Simulation summary

Formula	Symmetry	Functional	Shortest Pr–C bond length [Å]	Shortest Pr–Cl bond length [Å]
Pr3CCl5	No. 15	r²SCAN+rVV10	2.32	2.81